Calculated properties

When GaPd₉Zr₂ [P4/mmm] is calculated with r2SCAN meta-GGA, the reflectivity at 450 nm is 62 %, the reflectivity at 550 nm is 62 %, the reflectivity at 633 nm is 61 % and the reflectivity at 650 nm is 60 %.